{"compound": "BeAl2SiAs4", "space_group": "I-42m", "method": "PET-OMat-S (machine-learned potential)", "elastic stiffness c44 [GPa]": 59.40, "Voigt-Reuss-Hill Poisson ratio ν_VRH": 0.227, "longitudinal sound velocity vl (polycrystalline) [km s⁻¹]": 5.931, "S-wave velocity of the polycrystalline material [km s⁻¹]": 3.527, "Debye temperature derived from elastic moduli [K]": 418.3}
{"compound": "GaAlNP", "space_group": "Pmn21", "method": "DFT-PBEsol", "length of lattice vector a [Å]": 3.472, "cell parameter along the b axis [Å]": 6.169, "c [Å]": 5.656, "density [g cm⁻³]": 3.885, "average nearest-neighbor distance ⟨dNN⟩ [Å]": 2.024}
{"compound": "strontium zinc oxide (Sr₂ZnO₃)", "space_group": "#44", "method": "SevenNet-l3i5+D3(BJ) (machine-learned potential)", "remark": "doubtful; without LO-TO splitting", "highest Γ-point phonon frequency [1/cm]": 528}
{"compound": "BaMgCu", "space_group": "P4/nmm", "method": "DFT-PBEsol", "remark": "without LO-TO splitting", "highest Γ-point phonon frequency [1/cm]": 261}